Calculated properties

compound; space group; system; functional; remark; surface energy γ [J m-2]
KTiPBr; R3m; (11-20) surface, 5.7 Å film; DFT (LDA); doubtful: it includes the strain energy of another functional's geometry; 0.41